[r2SCAN meta-GGA] Ni2In-type NiMnGe: maximum spin moment within an atomic sphere = 3.76 μ_B, E(best non-AM order) − E(best AM order) = -104 meV per magnetic atom